First-principles data

compound; space group; theory; result
Cu6InZn; Pmm2; DFT (r2SCAN); "electric field gradient (EFG) Vzz at zinc nuclei 1.02 ×10²¹ V/m²; asymmetry parameter of the electric field gradient at Zn 0.13; abs(CQ) for Zn 3.00 MHz; max. NQR freq. (Zn) 0.896 MHz; electric field gradient (EFG) Vzz at indium nuclei 1.17 ×10²¹ V/m²; asymmetry parameter of the electric field gradient at In 0.92"
La3NiZn2; Pnma; DFT (r2SCAN); atomic volume 25 Å3/atom